Formula  Symmetry  Theory  L* (CIELAB colour)  a* coordinate in CIELAB color space  b* coordinate in CIELAB colour space  Chroma C*
tetragonal YW2Si2  I4/mmm  r²SCAN  77  -4  1  4